DFT results

r²SCAN with a full core hole run on amorphous In-Ga-Zn-O (In:Ga:Zn = 1:3:2), O atom (neighbours Ga at 1.82 Å (which has 4 O), Ga at 1.83 Å (4 O), Zn at 2.06 Å (4 O); 3.9 Å from the defect) at an O vacancy (charge 0; the missing O was bonded to 1 In, 1 Ga and 1 Zn; nearest metals Zn at 1.7 Å, In at 2.0 Å, Ga at 2.6 Å, Zn at 3.2 Å and Ga at 3.6 Å) (remark: such values missed their lab check; a learned potential made the glass) finished: O K-edge absorption onset shift relative to the same atom without the defect = -0.10 eV, O K-edge absorption centroid shift relative to the same atom without the defect = 0.15 eV
B2GP-PLYP-D3(BJ)//ωB97X-D3(BJ) run on gaseous TaH2⁻, triplet, anion of: tantalum dihydride (remark: the singlet is spin-contaminated, so the true gap is probably about twice this; a ground state's spin is unsure; spin-contaminated) finished: singlet–triplet electronic energy gap (ES − ET) = 0.22 eV
ωB97X-D3(BJ) run on gaseous BH(OH), name: hydrido(hydroxo)boron finished: ZPE = 0.652 eV
r2SCAN run on Si atom adsorbed on the Si-terminated C40-TaSi2(10-10) surface, top atoms shifted to the lowest form found in the cut's own cell (remark: not checked against measurements; its lowest form is Si vacancy plus 2 × Si adatom; a lower path may exist; this form of the face wouldn't be stable in equilibrium) finished: Vineyard attempt frequency across [010] = 30 THz, size of the imaginary frequency along the reaction coordinate at the transition state, jump across [010] = 3.1 THz
B3LYP-D4/C-PCM run on second transition state in the aqueous cleavage of the Si-C bond of Si(OH)3-C2H5 (a cluster model of a low-k film, as made or after a plasma) by OH⁻, 3 further explicit waters, etchant at 1 mol/L, associative path; at this point: Si-C breaks and H transfer finished: silicon–carbon separation along the bond to the leaving group = 2.553 angstrom, imag. freq. (abs. value) = 1000 cm-1
r2SCAN run on an O vacancy with added 2 H near the interface of amorphous HfO2 on amorphous In3GaZn2O8, 0.5 Å into the amorphous In3GaZn2O8 from interface 2 (remark: one site in one model; one charge is only metastable; the glass itself may hold the carrier; the passivant doesn't stay bonded at the defect; the defect moves or rebonds away from this site; its depth differs with its charge; the same calculation in HSE06 missed its lab check) finished: ε(+4/+2) − E_VBM, a-In3GaZn2O8 = 1.31 eV
transition-state theory on PBE0-D3(BJ) run on gas-phase reaction SiH3(NMe2) + NH3 → SiH3(NH2) + HNMe2 (remark: not checked against measurements; the barrier from the reactants' complex may be much higher) finished: common logarithm of the pseudo-unimolecular rate constant in s⁻¹ at 200 °C with the co-reactant at 100 Pa = -8.8, common logarithm of the pseudo-unimolecular rate constant in s⁻¹ at 300 °C with the co-reactant at 100 Pa = -6.9, common logarithm of the pseudo-unimolecular rate constant in s⁻¹ at 400 °C with the co-reactant at 100 Pa = -5.6
HSE06 run on single Re-for-Zr substitution in a free-standing monolayer of beta-ZrNCl (remark: depends on the cell's size; such values missed their lab check) finished: donor level (0/+1) above Ev = 2.31 eV, donor ionization energy (0/+1) = 0.58 eV, ε(+1/0) − E_vac = -5.12 eV, acceptor ionization energy (-1/0) = 2.93 eV, acceptor level (-1/0) below Ec = -0.04 eV, ε(0/-1) − E_vac = -4.50 eV
ωB97M-V/SMD//B3LYP-D4 with no outer waters run on aqueous [Ag(CN)3]²⁻, trigonal planar, singlet, ligand bound by 3 C; ligand, in any protonation state: cyanide finished: Wiberg bond order of the Ag–C bond to the ligand = 0.30
r²SCAN ΔSCF on HSE06 geometries run on SiO2/Si(001) (model 2), Si atom (bonded to 3 O at 1.62 to 1.64 Å and 1 Si at 2.41 Å; 0.2 Å into the Si from the interface) in a stack (remark: atoms' shifts narrowly missed their lab check; one small model of the interface; the frozen core made Si's shifts 12% too large in test molecules) finished: EB − ⟨EB⟩ for Si 2p (average taken inside the Si layer) = 2.73 eV
ωB97M-V/C-PCM//B3LYP-D4 run on aqueous reaction CH3C(O)OOH + SiF3(Si(SiH3)3) → CH3COOH + SiF3(OSi(SiH3)3), undissociated molecules at 1 mol/L in pure water, no explicit solvent (remark: checked against only a few measurements) finished: change in Gibbs energy on reaction at 25 °C = -501.0 kJ mol⁻¹
ωB97M-V//ωB97X-D3(BJ) run on gas-phase release of a singly charged iodine cation from InBr2I⁺ to form InBr2 (remark: not checked against measurements) finished: dissociation energy at 0 K = 3.16 eV
r²SCAN+rVV10 run on bare tungsten(110), inhibitor layer of ethanethiol (bound by EtSH → C2H5S* + ½ H2), 1.48 nm² cell (remark: this method missed its lab check on layers' densities and losses; the full layer's count is a toss-up) finished: differential reaction energy per molecule between coverages of 5.4 and 6.1 nm⁻² = -1.83 eV, differential reaction energy per molecule between coverages of 6.1 and 6.7 nm⁻² = -0.72 eV
PBE0-D3(BJ)//ωB97X-D3(BJ) run on gas-phase dissociative electron attachment e⁻ + YMe2(OH) → YMe2 + OH⁻ (remark: not checked against measurements) finished: thermochemical threshold Eth(0 K) = 3.64 eV
PBEsol ΔSCF on r²SCAN+rVV10 geometries run on hydroxylated (-111) face of monoclinic-phase HfO2 bearing 2.3 terminal and 2.3 bridging OH groups per square nanometer, Cl atom (in Cl3Hf; bonded to Hf, and to Hf of the surface; Cl-Hf 2.58 Å, Cl-surface Hf 2.73 Å) of the adsorbed product of the step O-H* + HfCl4 → O-HfCl3* + HCl, coverage 0.76 per nm² (remark: not checked against measurements; the product may have lower forms) finished: Cl 2p3/2 XPS chemical shift referenced to the Cl atom bonded to Hf in the free HfCl4 molecule = -2.55 eV
r²SCAN with HSE06 band edges run on wurtzite AlN (P63mc), Ni on Al's site, in the growth that favours it most, with chemical potentials relative to the elements of 0 eV for Ni and -2.23 eV for Al (remark: the defect may not keep this charge in a larger cell; an unsure finite-size correction; not checked against measurements) finished: ΔEf(q = +3) with the Fermi energy at the VBM = 2.44 eV
r²SCAN+rVV10 run on trigonal Te (P3121), interstitial As (remark: the spin is unsure; a lower state may be missing) finished: unpaired-spin count for q = +3 = 0.0, unpaired-spin count for q = +1 = 0.0, unpaired-spin count for q = 0 = 1, unpaired-spin count for q = -1 = 0.0, As local moment for q = 0 (PAW sphere) = 0.12 μB
RPBE//r²SCAN+rVV10 run on amorphous AlF3, reaction Al(HCOO)2* + F* → Al vacancy + AlF(HCOO)2(g) at a top Al atom (originally bonded to 5 F), 1.39 nm² cell (remark: not checked against measurements; a state may be metastable; one site of one small amorphous model) finished: desorption energy (E_des) of the etch product = 2.05 eV
TASK on r²SCAN geometries run on Hf-doped InGaZnO4 (R3m, 6.25% of Zn sites, 7.7×10²⁰ cm⁻³), crystal with Ga and Zn in separate layers, periodic array of neutral dopants, at the undoped r2SCAN lattice, no spin-orbit coupling (remark: the same calculation in HSE06 missed its lab check) finished: Fermi energy EF above the valence-band maximum (VBM) = 3.985 eV, blue shift of the absorption edge = 1.348 eV, electron optical effective mass = 0.508 mₑ, ħω_p = 2.04 eV
optB88-vdW on rev-vdW-DF2 geometries run on (111) face of bare gold, ordered monolayer of the carboxylic acid C9H18O2 (R-COOH → RCOO* + ½ H2, R = octyl), 4.58 molecules per nm², 1 per cell (remark: not checked against measurements; noisy by about 0.05 eV; without the herringbone reconstruction) finished: bare-surface work function Φ0 = 5.46 eV
transition-state theory on ωB97M-V//r²SCAN+rVV10 with a CCSD(T) cluster correction run on Si(110):H, reaction Si2H6(g) + H* → Si2H5* + H2(g) (exchange with a surface group; the molecule's Si atom gives one of its own H atoms to the leaving group, and takes the surface's) at a surface Si atom, 1.25 nm² cell (remark: not checked against measurements) finished: decadic logarithm of the rate per available site in 1/s, from the gas phase over the barrier, at 1 Torr and 400 °C = -11.2, decadic logarithm of the rate per available site in 1/s, from the gas phase over the barrier, at 1 Torr and 600 °C = -7.7, decadic logarithm of the rate per available site in 1/s, from the gas phase over the barrier, at 1 Torr and 800 °C = -5.4, decadic logarithm of the rate per available site in 1/s, from the gas phase over the barrier, at 1 Torr and 1000 °C = -3.8, log10 of the rate constant in s⁻¹ from the adsorbed state at 400 °C = -3.3, log10 of the rate constant in s⁻¹ from the adsorbed state at 600 °C = 0.5
PBEsol run on Ca-doped monoclinic Hf0.5Zr0.5O2 (P21/c) with Ca on 3.12% of cation sites and charge-compensating vacancies on 1.56% of O sites, clamped to the polar phase's (111) plane at +3% biaxial strain, in its own lowest orientation, one quasi-random Zr16Hf15CaO63 cell (remark: not checked against measurements) finished: energy relative to the polar orthorhombic Pca2_1 film = -49.3 meV per formula unit
PBE0-D3(BJ)//ωB97X-D3(BJ) run on gas-phase dissociative electron attachment e⁻ + MoCpMe(CO) → MoCp(CO)⁻ + CH3 (remark: not checked against measurements; a ground state's spin is unsure) finished: thermochemical threshold Eth(0 K) = 1.61 eV
r²SCAN + SOC + Boltzmann transport with a constant mean free path run on LaZnSn (No. 194), r2SCAN structure (remark: not checked against measurements) finished: three-axis-averaged transverse orbital Δρ/ρ(0) at Bℓ = 100 T nm (ℓ the mean free path) = 2.9 %, three-axis-averaged transverse orbital Δρ/ρ(0) at Bℓ = 1000 T nm (ℓ the mean free path) = 88 %, three-axis-averaged longitudinal orbital magnetoresistance at Bλ = 100 T·nm = 0.19 %, three-axis-averaged longitudinal orbital magnetoresistance at Bλ = 1000 T·nm = 5.3 %
r²SCAN + T-matrix and Boltzmann transport run on ZB InP, Gd_In defect, neutral (remark: this method missed its lab check) finished: critical defect density nc for a 10% loss of lattice thermal conductivity (LTC) at 300 K = 1.4e+18 cm^-3, critical defect density nc for a 50% loss of lattice thermal conductivity (LTC) at 300 K = 3.5e+19 cm^-3
r²SCAN+rVV10//rev-vdW-DF2 run on the reaction RhO(acac)* → Rh(acac)* + O* on Rh(111), acac: acetylacetonate (remark: the same calculation in rev-vdW-DF2 missed its lab check; the slab's lower magnetic state isn't used) finished: activation barrier relative to the adsorbed reactant = 0.54 eV
scalar-relativistic r²SCAN run on isolated neutral Mn–Sb atom pair, lowest electronic state found finished: energy of the highest occupied orbital at an internuclear distance of 1.3 Å = -5.09 eV, energy of the highest occupied orbital at an internuclear distance of 1.4 Å = -5.00 eV, energy of the highest occupied orbital at an internuclear distance of 1.5 Å = -4.78 eV, energy of the highest occupied orbital at an internuclear distance of 1.6 Å = -4.66 eV, energy of the highest occupied orbital at an internuclear distance of 1.8 Å = -4.37 eV, energy of the highest occupied orbital at an internuclear distance of 2 Å = -4.33 eV
r²SCAN+rVV10 + SOC run on Cu adatom on a freestanding 2H-MoS2 monolayer (remark: such values missed their lab check) finished: donor level (0/+1) above Ev = 1.18 eV, donor ionization energy (0/+1) = 0.55 eV, ε(+1/0) − E_vac = -4.95 eV
HISS run on 3C-SiC (F-43m), vacancy of Si, net spin 1 μB at charge +1 and 0 μB at charge 0 (remark: the same atoms are lower as another defect; may be a broken-symmetry spin state; the spin is unsure; this method missed its lab check) finished: donor level (0/+1) above Ev = 0.09 eV, donor ionization energy (0/+1) = 2.66 eV
transition-state theory on HSE06-D3(BJ)//r²SCAN+rVV10 run on OH-terminated α-cristobalite SiO2(101), 4.9 single SiOH/nm², reaction O-SiMe3* + SiCl4 → O-SiCl3* + SiMe3Cl (inhibitor's displacement; following O-H* + SiMe3(NMe2) → O-SiMe3* + HNMe2; the grafted Si is bonded to one O of the surface), 1.63 nm² cell (remark: not checked against measurements) finished: log10 of the rate constant in s⁻¹ from the adsorbed state at 300 °C = -15.6, log10 of the rate constant in s⁻¹ from the adsorbed state at 400 °C = -11.8
r²SCAN+rVV10 on rescaled r²SCAN geometries run on NiSi (No. 62), one N atom captured by the Ni monovacancy, N next to 3 Si and 1 Ni, including the vacancy's formation, N taken from NH3 with release of H2, removed Ni referred to the pure element (remark: not checked against measurements) finished: solution energy without ZPE correction = 2.90 eV, energy of dissolution (r2SCAN ZPVE included) = 2.49 eV
HSE06 on r²SCAN geometries run on non-crystalline Ga-Zn oxide of metal composition Ga:Zn = 1:1, O atom (bonded to 1 Ga and 2 Zn at 1.83 to 1.97 Å), defect-free, quenched sample 2 (remark: such values missed their lab check; a learned potential made the glass) finished: C_Q (e²qQ/h) of ¹⁷O = 4.58 MHz